| Compound | Space group | System | Functional | Remark | Substitutional energy [eV] |
|---|---|---|---|---|---|
| Hf5S6Se4 | C2/m | Sb substituting for Se (site 1 of 2), 1 in 12 | HSE06+D3(BJ) | doubtful: it includes the strain energy of another functional's geometry | 3.22 |
| AlSr2BaO4F | I4/mcm | Bi incorporated on the Sr sublattice (BiSr), sublattice concentration 1/8 | MACE-MPA-0 (machine-learned potential) | - | 5.17 |
| chalcopyrite MgGeP2 | - | Ni incorporated on the Ge sublattice (NiGe), sublattice concentration 1/8 | PBEsol | doubtful | 1.54 |
| AlZr3C2 MAX phase | - | Sb incorporated on the Zr sublattice (SbZr) (6-fold site), sublattice concentration 1/18 | LDA | doubtful: it includes the strain energy of another functional's geometry | 7.16 |